## FeB-type CuLa
r²SCAN results
enthalpy of formation: -0.16 eV/atom

## Pt3Si4 [C2/m]
r²SCAN results
enthalpy of formation: -0.54 eV/atom

## Rb2S4Te [C2/m]
r²SCANh results
enthalpy of formation: -0.74 eV/atom

## AlCuHg2S4 [I-4]
HSE06 results
enthalpy of formation: -0.61 eV/atom

## Al4O18Si5Zn2 [Cccm]
r²SCAN results
enthalpy of formation: -2.92 eV/atom

## SiSnTe3 [P-31m]
r²SCAN results
enthalpy of formation: -0.19 eV/atom

## terbium(III) telluride [Fddd]
HSE06 results
enthalpy of formation: -1.68 eV/atom

## CaO6ReSr2 [P21/c]
r²SCAN results
enthalpy of formation: -2.76 eV/atom

## rubidium indium molybdate [P-3m1]
r²SCAN results
enthalpy of formation: -2.14 eV/atom

## Ac2AuO2 [I4/mmm]
r²SCAN results
enthalpy of formation: -2.71 eV/atom

## O5TiY2 [Cmc21]
r²SCAN results
enthalpy of formation: -3.63 eV/atom

## Cu6In6Lu [Immm]
r²SCAN results
enthalpy of formation: -0.16 eV/atom